Formula  Symmetry  System  Method  Remark  Atomic volume [Å3/atom]
TaNb3CP3  #160  -  MACE-MPA-0 (machine-learned potential)  -  14.9
In2PAs  P-4m2  +1% biaxial strain in the (100) plane  GFN1-xTB (tight binding)  -  27.5
Hf2N2O  I4/mmm  -  DFT (PBEsol)  doubtful  17.0
ordered NiSi0.25Ge0.75  #6  -  optB88-vdW  -  13.7
Ti2WGe6  C222  +3% biaxial strain in the (001) plane  DFT (PBEsol)  -  16.0
ZnSnN2  #31  -  DFT (r2SCAN)  -  13.6
WMo2CrN4  P3m1  -1.5% uniaxial strain along [0001]  PET-OMat-S (machine-learned potential)  -  9.6
CuPt-type In0.5Ga0.5P  -  -  DFT (r2SCAN)  -  22.9